Ni(iPr-amd)2 adsorbed on Ni/Si-terminated NiSi(111), iPr-amd: N,N'-diisopropylacetamidinate / optB88-vdW//rev-vdW-DF2 (remark: the same calculation in rev-vdW-DF2 missed its lab check) / adsorption energy E_ads (negative = bound) -3.80 eV / formation energy referenced to solid Ni and gas-phase CH₄, NH₃ and H₂ 10.87 eV
bare Cu(111) slab, one impact of a neutral 25 eV Ar atom, normal incidence, impact parameters 0.71 and 1.90 Å to two top-layer Cu atoms, slab at 0 K, depth measured from the topmost host atom, positive inward / r2SCAN molecular dynamics (remark: one trajectory, not a mean) / projectile depth position (t = 1.2 fs) -3.92 Å / projectile depth position (t = 7.1 fs) -3.27 Å / projectile depth position (t = 13 fs) -2.62 Å / projectile depth position (t = 19 fs) -1.97 Å / projectile depth position (t = 25.4 fs) -1.33 Å / projectile depth position (t = 28.6 fs) -1.10 Å
AsBaPt (space group P2₁3), r2SCAN lattice parameters and atomic positions / PBEsol + Boltzmann transport with a constant relaxation time (remark: the same calculation in r2SCAN missed its lab check on Hall coefficients for a constant mean free path; without dispersion, so weakly bound layers or chains may lie too far apart; the mean Hall coefficient's sign depends on the scattering that is assumed) / ordinary RH at 295 K (low-field limit, negative if electron-like) 2.79 ×10⁻¹⁰ m³/C
gas-phase dissociation Si(NEt2)(OMe)3 → Si(OMe)3 + NEt2 / B2GP-PLYP-D3(BJ)//ωB97X-D3(BJ) (remark: not checked against measurements) / energy required to break the bond at T = 0 K 4.34 eV
RuH(PF3)4 adsorbed on Ru/Si-terminated CsCl-type RuSi(110) / rev-vdW-DF2 (remark: this method missed its lab check; some starts fell apart, so it may be short-lived) / formation energy referenced to solid Ru and gas-phase HF, PH₃ and H₂ -8.51 eV
α-quartz silicon(IV) oxide (space group P3₂21), P substituting for Si, spin-polarized, total moment 0 μB at charge state +1 and 1 μB at charge state 0 / HISS (remark: one charge is never the lowest (negative U)) / generalized coordinate change ΔQ, charge states +1/0 4.84 amu^½ Å / max. atomic displacement, +1/0 0.55 Å
m-zirconium(IV) oxide, C substituting for O complexed with H in an interstitial position, charge -1, at a 4-fold site of O, C1 symmetry, local vibrational mode: the 2nd highest of 2, a bend or wag of H across its bond to C / r²SCAN (remark: the structure may be metastable in r2SCAN) / proportion of the vibrational mode's kinetic energy localised on the hydrogen of the defect 0.97
CaAg2Ge2 (space group I4/mmm), r2SCAN structure / HSE / resistivity–mean free path product for transport along a, constant-λ approximation 18.6 ×10⁻¹⁶ Ω m² / (ρ₀λ)_c, constant mean free path 12.1 ×10⁻¹⁶ Ω m² / resistivity-mean free path product ρλ in the constant-λ approximation (from the orientationally averaged conductivity) 15.7 ×10⁻¹⁶ Ω m²
monoclinic hafnium(IV) oxide, S substituting for O complexed with H in an interstitial position, defect charge +1, O site with CN = 3, C1 point symmetry / r²SCAN / H–O bond length at the defect 0.974 Å / H...O separation between the hydrogen of the defect and the closest acceptor it points towards 1.888 Å / net integrated spin magnetization 0 Bohr magnetons
W (space group Im-3m), interstitial F at the coherent twin boundary on (112) / RPBE on r2SCAN geometries (remark: not checked against measurements; may not be converged with the cell's size) / segregation energy for the most stable site in the planar fault, with negative values meaning binding -1.371 eV
missing oxygen atom in the amorphous In₂O₃ network, N = 180 atoms, sample 5 / r²SCAN (remark: a learned potential made the glass; not checked against measurements) / all-O-site mean energy relative to the global minimum found, q = +2, each site only locally optimized 1.29 eV / spread (standard deviation) of the site energies over all O sites in charge state +2, each locally relaxed 0.66 eV
cleavage of the Si–N bond of the silicon nitride cluster model Si(OH)₃-NHSiH₃ by HF in aqueous solution, with 3 extra explicit water molecules and 1 M etchant, via an associative route / ωB97M-V/C-PCM//B3LYP-D4 (remark: this method missed its lab check) / free energy of the pre-reaction complex with respect to the isolated reactants at 25 °C 19.5 kJ mol⁻¹ / Gibbs free energy of the first transition state (Si-F bond formation) relative to the separated reactants at 25 °C 48.4 kJ mol⁻¹ / ΔG(separated reactants → intermediate adduct) at 25 °C -11.1 kJ mol⁻¹ / ΔG(isolated reactants → transition state 2) for cleavage of the Si–N bond at 25 °C -3.0 kJ mol⁻¹ / relative free energy of the product complex (PC) at 25 °C, with the sum of the isolated reactants set to zero -36.6 kJ mol⁻¹
ScCp3 adsorbed on Al/Sc-terminated Al3Sc(111) / rev-vdW-DF2 (remark: this method missed its lab check on binding energies) / free energy of adsorption with harmonic vibrational contributions at 200 °C and 10 Pa -0.11 eV / free energy of adsorption with harmonic vibrational contributions at 300 °C and 10 Pa 0.16 eV / free energy of adsorption with harmonic vibrational contributions at 400 °C and 10 Pa 0.44 eV
loss of one Cl atom from adsorbed SiBr₂Cl₂ to the surface, forming SiBr₂Cl* and Cl*, on Si-terminated WSi₂(112) in the tetragonal phase / rev-vdW-DF2 (remark: this method missed its lab check; a lower path, on which other bonds change too, may exist) / transition-state energy relative to the adsorbed reactant 0.66 eV / transition-state energy referenced to the vapor-phase reactant 0.17 eV
the product complex of the gas-phase protolysis Ir(EtCp)(cod) + HI → Ir(cod)I + EtCpH, singlet; EtCpH: 1-ethylcyclopentadiene, cod: 1,5-cyclooctadiene / ωB97X-D3(BJ) / Ir–C distance (bond broken in the reaction) 2.14 Å / Ir-C MBO (bond broken on reaction) 2.17 / H–I distance (bond broken in the reaction) 2.79 Å / H-I MBO (bond broken on reaction) 0.00 / Ir-I bond distance (bond that forms during the reaction) 2.70 Å / Mayer bond order (MBO) of the Ir–I bond created during the reaction 0.75
O on B's site beside Cl on N's site in free-standing monolayer h-BN / HSE (remark: the same atoms are lower as another defect; such sites, shapes and spins missed their lab check) / total magnetic moment (spin only) in charge state +1 0.0 Bohr magnetons / minimum O–N distance for defect charge +1 1.43 Å / net Bader charge of O in the +1 charge state -0.41 e / minimum Cl–B distance for defect charge +1 1.89 Å / net Bader charge of Cl in the +1 charge state -0.68 e / total magnetic moment (spin only) in charge state 0 1 Bohr magnetons
bare Ru(0001), reaction [C2H5S]* + HfCl4 → Cl* + [C2H5S]HfCl3 at a full inhibitor layer of diethyl disulfide (bound by Et2S2 → 2 C2H5S*; 2.5 per nm²), 1.57 nm² cell / r2SCAN+rVV10 (remark: not checked against measurements) / ΔE, separated reactants → separated products 1.26 eV
monolayer InSe on a polar monolayer of α-In2Se3-type Ga2Te3, 1×1 on 1×1 cells, the polar layer strained to fit, as the polar layer's dipole switches from away from InSe to toward it / optB86b-vdW (remark: not checked against measurements; rough, as the gap is nearly or fully closed) / area-normalised change in total energy 0.68 meV/Å² / change in electrostatic potential discontinuity (vacuum above the slab minus vacuum below it) 1.206 V / Δ[⟨φ⟩(InSe atoms) − ⟨φ⟩(polar-layer atoms)] 0.470 V
HfO₂:Ca (Pca2₁, 3.12% cation-site substitution, 1.56% of O sites vacant for charge balance), (111) film, -3% epitaxial strain, one Hf₃₁CaO₆₃ SQS supercell / GGA-PBEsol (remark: not checked against measurements) / average clamped static dielectric constant 21.4 / static dielectric constant perpendicular to the film plane at constant strain 23.8 / orientationally averaged ε∞ 5.09 / clamped static relative permittivity along a (long axis) 18.7 / static relative permittivity εr along the b axis at constant strain 22.3 / static relative permittivity εr along the polar c-axis at constant strain 23.3
gaseous SnMe3(OMe), name: methoxotrimethyltin / ωB97M-V//ωB97X-D3(BJ) (remark: not checked against measurements; the ion is at best metastable) / EA (adiabatic) -0.35 eV / vertical electron detachment energy of the anion 1.32 eV
Si (elemental silicon), Ti at a substitutional site, neutral charge state, defect density 1×10²⁰ cm⁻³ / PBEsol (partly with r2SCAN force constants) + T-matrix and Boltzmann transport (remark: the same calculation in r2SCAN missed its lab check; from a small supercell, whose images affect the defect strongly) / reduction in lattice thermal conductivity at 300 K 57 % / additional thermal resistivity at 300 K 10 m K/kW
Pt(CO)₂⁻ + H₂O⁺ ion-pair channel of gas-phase Pt(CO)₂(OH₂) under electron impact / CCSD(T)//ωB97X-D3(BJ) (remark: not checked against measurements) / thermochemical threshold Eth(0 K) 11.73 eV
addition reaction RuO₄ + NH₃ → RuO₃(NH₂)(OH) in the gas phase / ωB97M-V on a saddle from the learned potential OrbMol-v2 (remark: not checked against measurements; DFT didn't confirm this saddle) / singlet transition-state energy without ZPE relative to the free reactants 145.2 kJ mol⁻¹
Nb(110) with 3.3 Cl per nm² on its terrace, etch step *NbCl3 + *Cl → NbCl4(g) (the Nb is an adatom, and takes Cl from the terrace), 1.23 nm² cell / RPBE//r2SCAN+rVV10 (remark: not checked against measurements) / ΔEr for forming the adsorbed products, before they desorb 0.19 eV
Cl₂ precursor or gas species adsorbed on hydroxylated anatase TiO₂(001), terminal OH site density 4.7/nm², adsorbed without dissociation, 0.78/nm² / ωB97M-V//r2SCAN+rVV10 (remark: not checked against measurements; the real surface's reconstruction is left out) / adsorption energy (negative if bound) -0.22 eV
rock-salt mercury(II) telluride (space group Fm-3m), r2SCAN lattice parameters and atomic positions / r2SCAN with spin–orbit coupling (remark: without dispersion, so weakly bound layers or chains may lie too far apart; the lattice has imaginary phonons at 295 K in one or more functionals) / ρ₀λ figure of merit in the constant-mean-free-path approximation 12.5 ×10⁻¹⁶ Ω m²
β-trisilicon tetranitride, N vacancy, charge +2, spin 1/2, on the N site with 3 Si at a mean 1.73 Å, about Cs symmetry, nucleus: Si with 3 N at 1.68 Å, 3.5 Å from the atom with the most spin / PBEsol on HSE06 geometries (remark: this charge is never the stable one; the isotropic part lacks core polarization) / ²⁹Si isotropic hyperfine coupling constant -87.9 MHz / anisotropic part b of the silicon-29 hyperfine interaction (where A∥ = a + 2b) -12.2 MHz
Cl on S's site with added H near the interface of amorphous HfO2 on monolayer MoS2, 1.3 Å from interface 1 in monolayer MoS₂ / TASK (remark: one site in one model; one charge is only metastable; the same calculation in HSE06 missed its lab check) / ε(+1/0) − E_VBM (monolayer MoS₂) 1.87 eV / ε(0/-1) − E_VBM (monolayer MoS₂) 2.30 eV / ε(-1/-2) − E_VBM (monolayer MoS₂) 2.36 eV
isolated system of one neutral neon atom and one neutral zirconium atom, lowest electronic state found, relative to the separated-atom limit / scalar-relativistic ωB97M-V (remark: not checked against measurements) / potential energy of interaction with the atoms 0.2 Å apart 7646.8 eV / potential energy of interaction with the atoms 0.25 Å apart 4786.7 eV / potential energy of interaction with the atoms 0.3 Å apart 3127.0 eV / potential energy of interaction with the atoms 0.35 Å apart 2129.8 eV / potential energy of interaction with the atoms 0.4 Å apart 1509.6 eV / potential energy of interaction with the atoms 0.45 Å apart 1107.1 eV
ordered Hf₀.₅Zr₀.₅O₂ (space group Pc), Hf vacancy complexed with H in an interstitial position, polar orthorhombic phase, Hf and Zr in alternate (001) planes, charge -1, atom: O with 1 H at 0.98 Å and 2 Zr at 2.09 to 2.17 Å, 1.0 Å from the defect / PBEsol ΔSCF on r2SCAN geometries (remark: such values missed their lab check) / O 1s core-level shift relative to the same site in the perfect crystal 1.09 eV / O 1s XPS chemical shift vs. the mean of all oxygen sites in the defect-free crystal 0.87 eV
vapor-phase ligand metathesis of TiBr₄ with Zn(C₂H₅)₂ giving Ti(C₂H₅)Br₃ and Zn(C₂H₅)Br / transition-state theory with Eckart tunneling on ωB97M-V//ωB97X-D3(BJ) (remark: not checked against measurements; part of the path wasn't followed, so the barrier may be higher; overstated, as the saddle lies below the reactants) / common logarithm of the limiting high-pressure reaction probability per collision at 100 °C -6.3 / common logarithm of the limiting high-pressure reaction probability per collision at 200 °C -6.2 / common logarithm of the limiting high-pressure reaction probability per collision at 300 °C -6.1 / common logarithm of the limiting high-pressure reaction probability per collision at 400 °C -6.1
F overlayer of adatoms on Si-terminated TaSi₂(10-12), periodic surface cell of 1.53 square nanometres / r2SCAN+rVV10//rev-vdW-DF2 (remark: not checked against measurements) / integral formation energy per adsorbate at 0.7 nm⁻², referred to gaseous F₂ -4.07 eV / integral formation energy per adsorbate at 2.0 nm⁻², referred to gaseous F₂ -4.11 eV / integral formation energy per adsorbate at 5.9 nm⁻², referred to gaseous F₂ -4.14 eV